## HgZn$_2$STe$_2$ in P3m1, no. 156
PET-OMat-S (machine-learned potential) results
lowest zone-center optical phonon frequency (negative if imaginary): 23.04 1/cm

## TiNb$_5$C$_5$ in Cm, no. 8
PET-OMat-S (machine-learned potential) results
lowest zone-center optical phonon frequency (negative if imaginary): 171.2 1/cm

## BaSb$_2$O$_6$ in P$\bar{3}$1m, no. 162, biaxially strained by +2.4% in the (0001) plane
CHGNet 0.3.0 (machine-learned potential) results
lowest zone-center optical phonon frequency (negative if imaginary): 78.64 1/cm

## alpha-quartz SiO2 in P3121, at 10 GPa
GGA-PBE results
lowest zone-center optical phonon frequency (negative if imaginary): 148.2 1/cm

## BN in P$\bar{6}$m2, no. 187, -1.5% [11$\bar{2}$0] uniaxial strain
LDA results
lowest zone-center optical phonon frequency (negative if imaginary): 29.13 1/cm

## ordered Sr$_{0.75}$Ca$_{0.25}$F$_2$ in Pm$\bar{3}$m, no. 221
GGA-PBE results
lowest zone-center optical phonon frequency (negative if imaginary): 74.94 1/cm
direction-averaged optical dielectric constant: 2.228
direction-averaged n(0): 1.493
extraordinary minus ordinary refractive index: 0.000

## PtOS in P4/nmm
PET-OMat-S (machine-learned potential) results
lowest zone-center optical phonon frequency (negative if imaginary): -334.5 1/cm

## CaSO$_4$ in F$\bar{4}$3m, no. 216, uniaxial strain ∥ [111]: +2%, transverse dimensions constant
r²SCAN results
lowest zone-center optical phonon frequency (negative if imaginary): 47.14 1/cm
direction-averaged optical dielectric constant: 1.768
direction-averaged n(0): 1.329
extraordinary minus ordinary refractive index: 0.002
measured: unstrained CaSO4 (anhydrite, Cmcm): electronic permittivity 2.5 (polycrystal, at optical frequencies), size of the birefringence 0.044 (at 589 nm, gamma minus alpha); unstrained CaSO4 (phase not stated): refractive index 1.57 (single crystal, visible region)

## L10 AuCu, +2% biaxial (001) strain at constant perpendicular cell length
PET-OMat-S (machine-learned potential) results
lowest zone-center optical phonon frequency (negative if imaginary): 135.4 1/cm

## ordered GaTe$_{0.25}$Se$_{0.25}$S$_{0.5}$ in P3m1, no. 156, biaxially strained by -2% in the (0001) plane
PET-MAD-S 1.6+D3(BJ) (machine-learned potential) results
lowest zone-center optical phonon frequency (negative if imaginary): 20.49 1/cm

## SbInSe$_2$Te, nanosheet, under an in-plane biaxial strain of +0.5%
PBE+D3 results
lowest zone-center optical phonon frequency (negative if imaginary): 15.70 1/cm

## In$_2$Ga$_3$AlP$_6$ in P3m1, no. 156
SevenNet-0 (machine-learned potential) results
lowest zone-center optical phonon frequency (negative if imaginary): 37.16 1/cm

## MgSnN$_2$ in R3m, no. 160, in the MgGeN$_2$ lattice
r²SCAN results
lowest zone-center optical phonon frequency (negative if imaginary): 82.79 1/cm

## ordered Ge$_{0.25}$Si$_{0.75}$ in P$\bar{4}$m2, no. 115, -4.5% biaxial (001) strain at constant perpendicular cell length
Tersoff (force field) results
lowest zone-center optical phonon frequency (negative if imaginary): 209.6 1/cm

## CsRbFCl in P4/mmm
GGA-PBEsol results
lowest zone-center optical phonon frequency (negative if imaginary): -81.60 1/cm

## LuAlZr$_2$O$_7$ in Imma, no. 74
MACE-MPA-0 (machine-learned potential) results
lowest zone-center optical phonon frequency (negative if imaginary): -353.1 1/cm